First-principles data

LAK on r²SCAN geometries run on amorphous InGaZnO4 (cooled at 270 K/ps), In atom (bonded to 5 O at 2.04 to 2.24 Å) (the lower in coupling of 2 such), defect-free, quenched sample 3 (remark: such values missed their lab check, which had only other elements; a learned potential made the glass) finished: C_Q(¹¹⁵In) = -231 MHz